Calculated properties

Calculations on NbTa4CrB6 (space group P2/m) with r2SCAN+rVV10 yield a D(E) averaged from about 0.4 eV below to about 0.4 eV above E_F of 0.275 states/eV per atom.
With DFT (PBEsol), we obtain for RhFeO4 (space group I4_1md) a D(E) averaged from about 0.4 eV below to about 0.4 eV above E_F of 0.559 states/eV per atom and a maximum local spin moment of 1.286 μB.
With WC, we obtain for TiTa2Ge3C6 (space group P3m1) a D(E) averaged from about 0.4 eV below to about 0.4 eV above E_F of 0.303 states/eV per atom.
With r2SCAN meta-GGA, we obtain for Pt3Fe3Mn2 (space group R3m) (at 6 GPa) a D(E) averaged from about 0.4 eV below to about 0.4 eV above E_F of 0.593 states/eV per atom and a maximum local spin moment of 3.713 μB.
Calculations on InAu6Ge (space group Cmmm) with DFT (PBEsol) yield a D(E) averaged from about 0.4 eV below to about 0.4 eV above E_F of 0.327 states/eV per atom and a configurational energy (I4/mmm ordering taken as zero) of 6.773 meV/atom.
Calculations on WRu6Al5 (space group Cmmm) with MS-PBEl yield a D(E) averaged from about 0.4 eV below to about 0.4 eV above E_F of 0.513 states/eV per atom.
With HISS, we obtain for Cu3Pt6WMo2 (space group Cmmm) a D(E) averaged from about 0.4 eV below to about 0.4 eV above E_F of 0.383 states/eV per atom.
With r2SCAN meta-GGA, we obtain for Pd5CrTe (space group P4/mmm) (at 8 GPa) a D(E) averaged from about 0.4 eV below to about 0.4 eV above E_F of 0.656 states/eV per atom and a maximum local spin moment of 3.657 μB.
With r2SCAN meta-GGA, we obtain for In5CaO8 (space group F-43m) (at 5 GPa) a D(E) averaged from about 0.4 eV below to about 0.4 eV above E_F of 0.084 states/eV per atom.
With DFT-LDA, we obtain for ZnAg2O4 (space group Fd-3m) (lattice fixed to that of Cu2ZnO4) (remark: doubtful: a missing or small moment may come from starting with too little spin, or none) a D(E) averaged from about 0.4 eV below to about 0.4 eV above E_F of 0.977 states/eV per atom.
Calculations on Sn6Ru5Co (space group C2/m) with TM yield a D(E) averaged from about 0.4 eV below to about 0.4 eV above E_F of 0.909 states/eV per atom, a spin polarization near the Fermi level of -26.84 % and a maximum local spin moment of 1.317 μB.
With HSEsol, we obtain for GaNi9Sc2 (space group P4/mmm) ((001) biaxial strain, ε = +2.4%) a D(E) averaged from about 0.4 eV below to about 0.4 eV above E_F of 0.246 states/eV per atom, a spin polarization near the Fermi level of -37.19 % and a maximum local spin moment of 0.691 μB.
With HSE06 hybrid DFT, we obtain for Sn3U (space group P4/mmm) ((110) biaxial strain, ε = +4.5%) a D(E) averaged from about 0.4 eV below to about 0.4 eV above E_F of 0.462 states/eV per atom.
With DFT (PBEsol), we obtain for Fe2HfB2 (space group I4/mmm) ((001) biaxial strain, ε = +1.5%) a D(E) averaged from about 0.4 eV below to about 0.4 eV above E_F of 0.651 states/eV per atom, a maximum local spin moment of 1.317 μB, a magnetocrystalline anisotropy energy (positive for an easy axis) of 0.070 meV/atom, a uniaxial magnetocrystalline anisotropy constant K_u (positive for easy axis) of 1.085 MJ/m³, a μ_orb of the most magnetic element of 0.034 μB and an avg. in-plane stress (+ = tension) of 7.352 GPa.
With r2SCAN meta-GGA, we obtain for Pb4N2Se (space group Cmcm) a D(E) averaged from about 0.4 eV below to about 0.4 eV above E_F of 0.114 states/eV per atom.
Calculations on Pt2Co2Hf3Si5 (space group Pmm2) with HSE06 hybrid DFT yield a D(E) averaged from about 0.4 eV below to about 0.4 eV above E_F of 0.326 states/eV per atom.
Calculations on ZrMo3S7Te (space group Pm) (lattice fixed to that of Mo3VS7Te) with r2SCAN+D3(BJ) yield a D(E) averaged from about 0.4 eV below to about 0.4 eV above E_F of 0.331 states/eV per atom.
With MN15-L, we obtain for Al6PtCoNb4 (space group P-3m1) a D(E) averaged from about 0.4 eV below to about 0.4 eV above E_F of 0.553 states/eV per atom.
With HISS, we obtain for La5Sn2O12 (space group C2/m) a D(E) averaged from about 0.4 eV below to about 0.4 eV above E_F of 0.627 states/eV per atom.
Calculations on ordered NbZrSe3.5Te0.5 (space group Pm) with vdW-DF yield a D(E) averaged from about 0.4 eV below to about 0.4 eV above E_F of 0.507 states/eV per atom.
Calculations on W3NbSSe7 (space group P3m1) with rev-vdW-DF2 yield a D(E) averaged from about 0.4 eV below to about 0.4 eV above E_F of 0.248 states/eV per atom.
With TPSS, we obtain for SnNbTi2S8 (space group P2/m) a D(E) averaged from about 0.4 eV below to about 0.4 eV above E_F of 0.329 states/eV per atom.
With r2SCAN meta-GGA, we obtain for CuInSe2 (space group C2/m) a D(E) averaged from about 0.4 eV below to about 0.4 eV above E_F of 0.314 states/eV per atom.
With GFN1-xTB (tight binding), we obtain for Si9C7 (space group P3m1) (at 2 GPa) a D(E) averaged from about 0.4 eV below to about 0.4 eV above E_F of 0.176 states/eV per atom.
Calculations on BaFe4InO7 (space group F-43m) with DFT (PBEsol) (remark: not the ground state) yield a D(E) averaged from about 0.4 eV below to about 0.4 eV above E_F of 0.600 states/eV per atom, a spin polarization near the Fermi level of -96.18 % and a maximum local spin moment of 3.299 μB.
Calculations on Al3Ga4N4As3 (space group Imm2) with DFT (PBEsol) yield a D(E) averaged from about 0.4 eV below to about 0.4 eV above E_F of 0.095 states/eV per atom, a G_H of 58.37 GPa, a Young's modulus (Voigt–Reuss–Hill average) of 150.8 GPa, a ν_VRH of 0.292, an empirically predicted hardness H_V of 8.814 GPa and a polycrystalline longitudinal elastic wave velocity v_l of 6.267 km/s.
With r2SCAN+rVV10, we obtain for Ca3Ni7SiGe (space group R-3m) (R-3m order with 0% unlike pairs) a D(E) averaged from about 0.4 eV below to about 0.4 eV above E_F of 0.544 states/eV per atom and a configurational energy (R3m ordering taken as zero) of -3.371 meV/atom.
With DFT (PBEsol), we obtain for In4AuNi7 (space group P-6m2) a D(E) averaged from about 0.4 eV below to about 0.4 eV above E_F of 0.738 states/eV per atom.
Calculations on Al2Ni4IrRuC (space group P4/mmm) (under uniaxial strain of +3.6% in the [110] direction) with DFT-LDA yield a D(E) averaged from about 0.4 eV below to about 0.4 eV above E_F of 0.641 states/eV per atom.
Calculations on RuZrSi4C6 (space group Pmm2) with r2SCAN meta-GGA yield a D(E) averaged from about 0.4 eV below to about 0.4 eV above E_F of 0.227 states/eV per atom.
With HSE06 hybrid DFT, we obtain for Pb7Nb10 (space group P-31m) ((0001) biaxial strain, ε = -1.6%) a D(E) averaged from about 0.4 eV below to about 0.4 eV above E_F of 0.484 states/eV per atom, an elastic strain energy of 7.402 meV/atom and an avg. in-plane stress (+ = tension) of -3.479 GPa.
With DFT (PBEsol), we obtain for SnCu2SeTe2 (space group Cmc2_1) a D(E) averaged from about 0.4 eV below to about 0.4 eV above E_F of 0.337 states/eV per atom.